Simulation summary

When a-Sb–Te–Se (37 at.% Sb, 55 at.% Te and 8 at.% Se) is calculated with r2SCAN+rVV10 (remark: a learned potential made the glass; this method failed its lab check; its conductivities tend to be low), the κ<sub>AF</sub>(600 K) is 0.170 W/m-K. We ran r2SCAN+rVV10 on a-HfTiO<sub>x</sub> (Hf:Ti = 74:26) (remark: a learned potential made the glass; this method failed its lab check; its conductivities tend to be low) and found that its κ<sub>AF</sub>(100 K) is 0.405 W/m-K, its κ<sub>AF</sub>(150 K) is 0.574 W/m-K, its κ<sub>AF</sub>(200 K) is 0.707 W/m-K, its κ<sub>AF</sub>(250 K) is 0.805 W/m-K, its κ<sub>AF</sub>(400 K) is 0.965 W/m-K and its κ<sub>AF</sub>(500 K) is 1.02 W/m-K. When amorphous Hf73Ba27 oxynitride with 49% N is calculated with r2SCAN+rVV10 (remark: a learned potential made the glass; this method failed its lab check; its conductivities tend to be low), the κ<sub>AF</sub>(600 K) is 0.685 W/m-K. When amorphous Si oxynitride with 56% N is calculated with r2SCAN+rVV10 (remark: a learned potential made the glass; this method failed its lab check; its conductivities tend to be low), the κ<sub>AF</sub>(100 K) is 0.473 W/m-K, the κ<sub>AF</sub>(150 K) is 0.748 W/m-K, the κ<sub>AF</sub>(200 K) is 0.957 W/m-K, the κ<sub>AF</sub>(250 K) is 1.11 W/m-K, the κ<sub>AF</sub>(400 K) is 1.40 W/m-K and the κ<sub>AF</sub>(500 K) is 1.50 W/m-K. We ran r2SCAN+rVV10 on a-Si-Mg-O-N (cation ratio Si:Mg = 80:20, N/(N+O) = 0.16) (remark: a learned potential made the glass; this method failed its lab check; its conductivities tend to be low) and found that its κ<sub>AF</sub>(600 K) is 1.24 W/m-K. We ran r2SCAN+rVV10 on amorphous Ti30Nb26Ta24Hf20 oxide (remark: a learned potential made the glass; this method failed its lab check; its conductivities tend to be low) and found that its κ<sub>AF</sub>(600 K) is 0.943 W/m-K. When a-SiH (atomic ratio Si:H = 76:24, mass density 2.129 g cm⁻³) is calculated with r2SCAN+rVV10 (remark: a learned potential made the glass; this method failed its lab check; its conductivities tend to be low), the κ<sub>AF</sub>(100 K) is 0.364 W/m-K, the κ<sub>AF</sub>(150 K) is 0.466 W/m-K, the κ<sub>AF</sub>(200 K) is 0.526 W/m-K, the κ<sub>AF</sub>(250 K) is 0.562 W/m-K, the κ<sub>AF</sub>(400 K) is 0.612 W/m-K and the κ<sub>AF</sub>(500 K) is 0.625 W/m-K. We ran r2SCAN+rVV10 on amorphous In87Ge13 oxide (remark: a learned potential made the glass; this method failed its lab check; its conductivities tend to be low) and found that its κ<sub>AF</sub>(600 K) is 0.847 W/m-K. When a-SiPO<sub>x</sub> (Si:P = 78:22) is calculated with r2SCAN+rVV10 (remark: a learned potential made the glass; this method failed its lab check; its conductivities tend to be low), the κ<sub>AF</sub>(600 K) is 1.08 W/m-K. When a-Sn<sub>0.71</sub>Mg<sub>0.29</sub>O<sub>x</sub> is calculated with r2SCAN+rVV10 (remark: a learned potential made the glass; this method failed its lab check; its conductivities tend to be low), the κ<sub>AF</sub>(600 K) is 0.980 W/m-K. We ran r2SCAN+rVV10 on a-Ge–Sb–Te (34 at.% Ge, 34 at.% Sb and 32 at.% Te) (remark: a learned potential made the glass; this method failed its lab check; its conductivities tend to be low) and found that its κ<sub>AF</sub>(100 K) is 0.151 W/m-K, its κ<sub>AF</sub>(150 K) is 0.157 W/m-K, its κ<sub>AF</sub>(200 K) is 0.160 W/m-K, its κ<sub>AF</sub>(250 K) is 0.161 W/m-K, its κ<sub>AF</sub>(400 K) is 0.162 W/m-K and its κ<sub>AF</sub>(500 K) is 0.163 W/m-K. We ran r2SCAN+rVV10 on a-Ge–Se (7 at.% Ge and 93 at.% Se) (remark: a learned potential made the glass; this method failed its lab check; its conductivities tend to be low) and found that its κ<sub>AF</sub>(600 K) is 0.134 W/m-K.